DFT (PBEsol) run on low-cristobalite SiO₂(101) (NH₂ coverage: 4.9 nm⁻²), band of the antisymmetric Si-C stretch of CH3 bonded to Si (mixed with the symmetric Si-N stretch of NH bonded to two Si; the higher in wavenumber of 2 such; one mode per cell) at the reacting site after the step N-H* + SiMe3(NMe2) → N-SiMe3* + HNMe2, cell covering 1.6 square nanometres (remark: not checked against measurements; one of several forms of this termination; the product may have lower forms) finished: IR band intensity per simulation cell (electric field along the surface normal) = 0.1 km/mol